Computed values

r2SCAN meta-GGA gives CsI in Fm-3m (+1.5% biaxial strain in the (001) plane) a hole conductivity effective mass (directional harmonic mean) of 1.400 mₑ, a strain-induced change in total energy of 1.817 meV per atom and a mean in-plane normal stress in the tension-positive convention of 0.346 GPa. BLYP gives RbNaPb2Cl6 in No. 123 (under an applied pressure of 6 GPa) a hole conductivity effective mass (directional harmonic mean) of 0.540 mₑ.